Calculated properties

Nb2V3Fe [No. 194], (10-10) face, 8.6 Å thick film by HSE -> density of states within about 0.2 eV of the Fermi level 0.771 states/eV per atom
PtSbSe [No. 31], (010) face, 5.2 Å thick film by GGA-PBEsol (remark: doubtful) -> density of states within about 0.2 eV of the Fermi level 0.509 states/eV per atom
Ag5Cu [No. 8], (010) face, 4.2 Å thick film by r²SCAN (remark: doubtful) -> density of states within about 0.2 eV of the Fermi level 0.227 states/eV per atom
Ti2Mo3 [R-3m], (11-20) surface, 6.6 Å film by GGA-PBEsol -> density of states within about 0.2 eV of the Fermi level 1.139 states/eV per atom
MnCo3 [No. 187], (11-20) face, 6.1 Å thick film by HSE -> density of states within about 0.2 eV of the Fermi level 0.211 states/eV per atom, spin polarisation near the Fermi level -5.24 %
CrZrCN [No. 160] by r²SCAN (remark: not the ground state) -> density of states within about 0.2 eV of the Fermi level 0.302 states/eV per atom, mean Fermi velocity 4.052 10⁵ m/s, spin polarisation near the Fermi level 55.58 %, largest spin moment on one atom 2.638 μB
Sr5Ca [No. 123], (110) face, 13.1 Å thick film by GGA-PBEsol -> density of states within about 0.2 eV of the Fermi level 1.219 states/eV per atom
LaSc5Zn4 [No. 123], (101) face, 13.1 Å thick film by r²SCAN -> density of states within about 0.2 eV of the Fermi level 1.037 states/eV per atom